First-principles data

Within transition-state theory on r2SCAN+rVV10, one CO2 molecule in compacted SiO2 glass (remark: not checked against measurements; the glass is a bond-switching model; uncertain by an order of magnitude or more; a real film may be far more permeable; in some cells a lower path may be missing) is found to have a log10 of the permeability coefficient in mol/(m·s·Pa) at infinite dilution and 25 °C, median over 5 simulation cells of -51.3, a log10 of the permeability coefficient in mol/(m·s·Pa) at infinite dilution and 200 °C, median over 5 simulation cells of -38.4, a log10 of the permeability coefficient in mol/(m·s·Pa) at infinite dilution and 400 °C, median over 5 simulation cells of -31.7 and a log10 of the permeability coefficient in mol/(m·s·Pa) at infinite dilution and 900 °C, median over 5 simulation cells of -24.9.